DFT results

SnONH (space group P2_1/m), temperature: 300; Boltzmann equation in r²SCAN+rVV10; average κ_L at 300 K (BTE, r2SCAN) 34.38 W/(m·K); vdW-corrected r2SCAN phonon thermal conductivity κ_ph in the direction of poorest heat conduction at 300 K 9.47 W/(m·K); lattice thermal conductivity anisotropy ratio κ_max/κ_min at 300 K (BTE, r2SCAN) 5.20; r2SCAN+vdW average phonon linewidth-to-frequency ratio at 300 K 1.1 %; coherence fraction κ_C/(κ_P + κ_C) at 300 K from r2SCAN BTE calculations 0.60 %
LaSb3Te7Se2 (space group C222_1); DFT-HSE06; calculated bandgap energy 1.25 eV